Q: What does r2SCAN molecular dynamics give for the recoil ejection of F from the surface of rearranged form of fluorinated β-Ga2O3(010), with terminal F and bridging F (kick 25° from the outward normal at a random open azimuth to the F atom, which has 1 F-Ga bond to the surface and is outermost, 1.37 nm² cell at 0 K) (remark: not checked against measurements; from the kinematics of one elastic head-on hit from behind, so not a sputtering threshold)?
A: The minimum He ion energy to give the threshold recoil is 10.3 eV, the minimum Ne ion energy to give the threshold recoil is 5.92 eV, the minimum Ar ion energy to give the threshold recoil is 6.77 eV, the minimum Kr ion energy to give the threshold recoil is 9.81 eV, the minimum Xe ion energy to give the threshold recoil is 13.4 eV and the minimum electron energy to give the threshold recoil is 48.9 keV.

Q: What does r²SCAN give for cadmium at a substitutional site (CdSi) in Si (spin-polarized, total moment 2 μB at charge state 0 and 1 μB at charge state -1) (remark: the spin is unsure; the carrier changes its orbital on the way; from an extrapolated curve; such barriers missed their lab check, and real ones can be far lower)?
A: The classical capture barrier from the configuration-coordinate curves (hole capture at charge -1) is 0.54 eV.

Q: What does HSE06 ΔSCF on r2SCAN+rVV10 geometries give for an O atom (in OH; bonded to H, and to Ti of the surface) of the adsorbed product of the step H2O → OH* + H* (H2O dissociates at a bond to H) on pristine (110) facet of rutile-type TiO2 (adsorption density 0.87 nm⁻²) (remark: the product may have lower forms)?
A: The core-level O 1s binding energy (from the vacuum level of the adsorbate-free surface, calibrated to one measured line) is 537.11 eV and the core-level O 1s binding-energy shift (relative to the substrate's own line) is 0.97 eV.

Task: estimate the ωB97M-V//r2SCAN+rVV10 result for O3 adsorbed on GaN(10-10), with one F on each top Ga and one H on each top N (non-dissociative adsorption, θ = 1.01 nm⁻²) (remark: not checked against measurements).
Answer: adsorption energy (negative if bound) -0.42 eV

Task: estimate the r2SCAN-D4/SMD//B3LYP-D4 result for the aqueous cleavage of the Sn-O bond of Sn(CH3)(OH)2-OSn(OH)2CH3 (a cluster model of a tin-oxo resist) by acetic acid (3 further explicit waters, etchant at 1 mol/L, a path on which the metal first binds the new group) (remark: this method missed its lab check; the change with temperature is unreliable; rough, as its top isn't a saddle; the metal has fewer neighbors than in many solids, so may react far more easily than its film; the metal may hold too few waters; ωB97M-V's barriers on metals are below measured ones; forms with a further bridge, which can be much lower, were left out).
Answer: log10 of the Eyring rate per bond in s⁻¹ (80 °C, 1 mol/L of etchant) 7.3

Q: What does optB88-vdW//rev-vdW-DF2 give for the reaction N2H4* → 2 NH2* on Ru(10-15) precovered with 2.4 Me-amd per nm² (1.69 nm² cell, Me-amd: N,N'-dimethylacetamidinate) (remark: the same calculation in rev-vdW-DF2 missed its lab check on clean surfaces' barriers)?
A: The activation barrier from the adsorbed reactant is 0.30 eV and the reverse activation barrier from the separately adsorbed products is 2.32 eV.

Task: estimate the r2SCAN+rVV10//rev-vdW-DF2 result for the reaction AlH(CH3)2* → AlH(CH3)* + CH3* on Al/Ni-terminated NiAl(110) precovered with 7.5 CH3 per nm² (0.94 nm² of surface per periodic cell) (remark: the same calculation in rev-vdW-DF2 missed its lab check on clean surfaces' barriers; the layer rearranges into a lower form than its reference; the barrier may be far too high, as the path may not begin at the reactant's lowest pose; counts from the reactant's rearranged layer; the top may be too high, as its layer is in a higher form than the reactant's).
Answer: reverse activation barrier from the separately adsorbed products 1.22 eV

Q: What does GGA-PBEsol give for the band of the C-C stretch of CH bonded to two C and Ru (the lower in wavenumber of 2 such; one mode per cell) at the reacting site after the step O-H* + RuCp2 → O-Ru(C5H5)* + CpH on SiO2(101) (α-cristobalite, 4.9 single silanols/nm²) (cell covering 1.6 square nanometres) (remark: such values missed their lab check in r2SCAN+rVV10; the product may have lower forms)?
A: The harmonic wavenumber is 1106 cm-1.

Task: estimate the rev-vdW-DF2 result for the reaction Al(CH3)* → Al* + CH3* on Al-terminated Al3Ti(110) precovered with 5.7 Al(CH3) per nm² (1.4 nm² of surface per periodic cell) (remark: the layer has a lower arrangement that the search missed; the barrier may be too high, as the path starts above the reactants' lowest state; the saddle has no imaginary mode on a rigid slab; the search may have missed a lower arrangement of the layer).
Answer: Al-C distance in the transition state (breaking bond) 2.30 Å, net Bader charge on the adsorbate in the transition state -0.72 e and zero-point correction to the forward barrier -0.03 eV

Task: estimate the r2SCAN on HSE06 geometries result for a complex of a substitutional tungsten impurity at the hafnium site and a hydrogen interstitial (W_{Hf}–H_{i}) in monoclinic HfO2 (charge +1, spin 1, about C1 symmetry, nucleus: O with 1 W at 2.01 Å and 2 Hf at 2.07 to 2.16 Å, 2.01 Å from the atom with the most spin) (remark: in a test radical the isotropic part was over 25% off the all-electron value).
Answer: isotropic ¹⁷O hyperfine coupling a -4.25 MHz and axial ¹⁷O hyperfine coupling b (A∥ = a + 2b) -2.65 MHz

Task: estimate the HSE result for Ca on Al's site next to Hf on Al's site in α-Al2O3 in R-3c (in its lowest form at each charge) (remark: the supercell may bias an open shell's anisotropy; not checked against measurements).
Answer: transition level above the valence band top at a hydrostatic volume change of -1.5% (+1/0) 0.691 eV, transition level above the valence band top at a hydrostatic volume change of +1.5% (+1/0) 0.719 eV, transition level above the valence band top at -2% biaxial strain in the (001) plane (+1/0) 0.707 eV, transition level above the valence band top at +2% biaxial strain in the (001) plane (+1/0) 0.502 eV, transition level above the valence band top at -1% strain under uniaxial stress along [100] in the most favourable orientation (+1/0) 0.722 eV and transition level above the valence band top at +1% strain under uniaxial stress along [100] in the most favourable orientation (+1/0) 0.696 eV

Q: What does GGA-PBEsol give for the band of the bend of NH bonded to Ru and Si (mixed with the bend of CH bonded to two C and Ru; the higher in wavenumber of 2 such; one mode per cell) at the reacting site after the step N-H* + RuCp2 → N-Ru(C5H5)* + CpH on β-Si3N4(0001) with NH2 and NH coverages of 6.0 and 6.0 nm⁻² (cell covering 1.5 square nanometres) (remark: not checked against measurements; the product may have lower forms; rough, from few k-points)?
A: The infrared intensity (per cell, summed over both in-plane directions) is 35 km/mol.

Q: What does RPBE//rev-vdW-DF2 give for the reaction Ir(CH2CHCH2)(CO)3* → Ir(CH2CHCH2)(CO)2* + CO* on Ir(211) precovered with 7.7 NH per nm² (1.82 nm² cell)?
A: The energy of the transition state relative to the gas-phase reactant is -0.17 eV.

Task: estimate the optB88-vdW//rev-vdW-DF2 result for O loss from MoOCl4* to form MoCl4* and O* on the Si-terminated (112) facet of tetragonal-phase MoSi2 already carrying 16.9 Si adatoms per nm² (1.24 nm² of surface per periodic cell) (remark: the same calculation in rev-vdW-DF2 missed its lab check on clean surfaces' barriers; the surface itself rearranges; the layer rearranges into a lower form than its reference; the layer has a lower arrangement that the search missed; counts from the reactant's rearranged layer; only an estimate, as no saddle converged).
Answer: activation barrier from the adsorbed reactant 0.21 eV and reverse activation barrier from the separately adsorbed products 1.70 eV

Q: What does r2SCAN+rVV10 give for the reaction BCl3(g) → BCl2* + Cl* (dissociative adsorption) at two bonded surface atoms (bare Ge and bare Ge) on hydrogen-passivated germanium (110) surface outside the reaction site (cell cross-section 1.36 nm² parallel to the surface)?
A: The length of the new B-Ge bond in the product is 2.07 Å and the length of the new Cl-Ge bond in the product is 2.21 Å.

Task: estimate the GGA-PBEsol result for Sc/Cl co-substituted polar orthorhombic ZrO2, Sc at 3.12% of the cation sublattice and Cl at 1.56% of the anion sublattice (stress-free boundary conditions, one quasirandom Zr31ScO63Cl simulation cell, whole-cell polarization switching that swaps polar and spacer layers) (remark: the same calculation in r2SCAN+rVV10 missed its lab check; another path to the same state is lower; real films switch at far lower fields).
Answer: intrinsic coercive field from the path's steepest slope (forward) 13.1 MV/cm and intrinsic coercive field from the path's steepest slope (backward) 11.2 MV/cm